1. Cd-doped AlAs (F-43m, 6.25% of Al sites substituted, 1.4×10²¹ cm⁻³), periodically repeated neutral dopants, lattice constants fixed at the undoped r2SCAN values, no SOC: LAK on r2SCAN geometries (remark: the same calculation in HSE06 missed its lab check; the mass is rough, as the band is strongly mixed) hole optical mass 0.622 m₀, ħω_p 1.74 eV